Formula  Space group  Case  Method  Remark  Ionization potential [eV]
hexagonal Sc2CO  P-6m2  (11-20) face, 7.5 Å thick layer  DFT (PBEsol)  -  2.92
InGaSeTe  R3m  sheet, 3 layers  HSE06@PBE  doubtful  4.77
trigonal ordered Cd0.5Zn0.5Se  P3m1  (11-20) face, 8.3 Å thick layer  HSE06@PBE  -  6.44
tetragonal AgReO4 (silver rhenium oxide)  I41/a  (001) face, 11.6 Å thick layer  PBE0@PBE  -  8.89
BN  P-6m2  sheet, 3 layers  DFT-LDA  -  6.03
Mg2AsCl  R3m  (11-20) surface, 8.7 Å film  DFT (PBEsol)  -  5.28
rhombohedral ordered Ga0.2Al0.8P0.2Sb0.8  R3m  (11-20) face, 8.5 Å thick layer  r2SCAN meta-GGA  -  5.14
SnPtSe4  C2/m  sheet, 2 layers  PBE+rVV10L  -  5.37
TlSe-type TlInSe2  -  (101) face, 10.4 Å thick layer  HSE06@PBE  -  5.12
orthorhombic CaI2 (calcium iodide)  Pnnm  (001) face, 6.8 Å thick layer  DFT (PBEsol)  -  5.83
Zn5S2Se3  I-4m2  (100) surface, 4.0 Å film  DFT (PBE)  -  5.83
GeSiN2O  -  (100) film, about 10 Å thick (on the ordered crystal's own axes)  PBE0@PBE  -  8.13
orthorhombic Ta2O5 (tantalum oxide)  Cmmm  (010) face, 6.6 Å thick layer  optB88-vdW  -  5.89
monoclinic HfO2  -  (001) face, 5.2 Å thick layer  DFT (PBE)  doubtful: the cells may differ in a second way, such as a distortion that only some of them made, so their differences needn't come from the stated change  6.85
In2Al2BAs5  Cm  (010) surface, 7.9 Å film  DFT (PBEsol)  -  5.17
In3P2Sb  P3m1  (11-20) surface, 8.6 Å film  revPBE  -  4.74